First-principles data

With PBEsol, we obtain for the (100) face of Ta5V intermetallic (Cmmm, no. 65) an E_surf of 2.57 J/m². Calculations on the (0001) surface of Tc2N (P63/mmc) with PBEsol yield an E_surf of 1.81 J/m². Calculations on Sr2O(SO4) (C2/m) with r²SCAN0 yield an optical dielectric constant of 2.59, a lowest zone-centre optical mode frequency of -19 1/cm and a highest optical phonon frequency for q → 0 including the nonanalytic term of 1269 1/cm. With r2SCAN, we obtain for ScGe2 (scandium digermanide) (Cmcm, no. 63) a bulk elastic modulus of 86 GPa. With r²SCAN+U, we obtain for CaV2(PO4)2F2 (C2, no. 5) a bulk elastic modulus of 92 GPa. With r²SCAN+U, we obtain for Cu2CoO4 (copper cobalt oxide) (C2/m, no. 12) a maximum magnetic moment on an individual atom of 2.48 μB, a magnetisation μ0M of 0.00 T and an energy of the lowest non-ferromagnetic order relative to the ferromagnetic state of -119 meV per magnetic atom. Calculations on BaTiOF4 (Pbcm) with HSE06 yield a magnetic moment per atom of 0.00 Bohr magnetons per atom. Calculations on CrZrO4 (I41/a) with r²SCAN+U yield a ρ_calc of 5.47 g/cm3 and an energy relative to competing phases of 98 meV per atom.